FeCo$_4$Ni (space group P3m1) / HSE06 (remark: doubtful: it includes the strain energy of another functional's geometry) / formation energy: 0.00 eV/atom
Al$_4$Zr$_3$O$_{12}$ (space group R$\bar{3}$) / r2SCAN / formation energy: -3.46 eV/atom
TiVAl$_2$ (space group P4/mmm) / PBEsol / formation energy: -0.30 eV/atom
Cr$_5$WOs$_2$S$_8$ (space group P1) / MACE-MPA-0 (machine-learned potential) / formation energy: -0.31 eV/atom
Cs$_2$PtIClBr$_2$ (space group Pm) / WC (remark: doubtful: it includes the strain energy of another functional's geometry) / formation energy: -1.27 eV/atom
Sc$_2$AlN (space group P6$_3$/mmc) / HSE06 / formation energy: -1.23 eV/atom
SrB2C2 (space group I4/mcm) / HSE06 / formation energy: -0.33 eV/atom
Ba3Sr3ZrO8 (space group C2/m) / HSE06 / formation energy: -2.91 eV/atom
CaIn$_2$Te$_3$S (space group C2) / PBEsol / formation energy: -0.67 eV/atom
WNiSi (space group Pnma) / HSE06 (remark: doubtful: it includes the strain energy of another functional's geometry) / formation energy: -0.36 eV/atom
La$_4$Cs$_4$SeS$_3$Te$_4$ (space group R3m) / r2SCAN+D4 / formation energy: -1.96 eV/atom
ordered Zn$_{0.25}$Hg$_{0.75}$Se (space group Cm) / HSE06 / formation energy: -0.44 eV/atom
SrLaAgTe3 (space group P21/m) / WC (remark: doubtful: it includes the strain energy of another functional's geometry) / formation energy: -1.26 eV/atom
trirutile-type nickel tantalate / HSE06 / formation energy: -2.65 eV/atom
Ca2Co2CuO5 (space group Amm2) / PBEsol (remark: doubtful) / formation energy: -1.66 eV/atom
CsNa$_2$TaS$_4$ (space group I$\bar{4}$2m) / HSE06 / formation energy: -1.32 eV/atom
La$_2$Ni$_3$PtSi$_2$Ge$_2$ (space group I2$_1$2$_1$2$_1$) / HSE06 / formation energy: -0.87 eV/atom
Ta$_5$Al$_6$ (space group Cmmm) / PBEsol / formation energy: -0.18 eV/atom
Sc$_6$Ir$_5$Pt (space group Cmmm) / LDA (remark: doubtful: it includes the strain energy of another functional's geometry) / formation energy: -1.08 eV/atom
CaPd$_3$Au$_2$ (space group R$\bar{3}$m) / PET-OMat-S (machine-learned potential) / formation energy: -0.39 eV/atom
Ti$_2$Si (space group I4/mcm) / SCAN+rVV10 (remark: doubtful: it includes the strain energy of another functional's geometry) / formation energy: -0.72 eV/atom
NaZrS$_2$ (space group R$\bar{3}$m) / HSE06 (remark: doubtful: it includes the strain energy of another functional's geometry) / formation energy: -1.65 eV/atom
In$_3$AlGa$_2$As$_3$Sb$_3$ (space group P31m) / vdW-DF2 / formation energy: -0.23 eV/atom
Y$_3$In$_2$N$_5$ (space group Immm) / SevenNet-0 (machine-learned potential) / formation energy: -0.96 eV/atom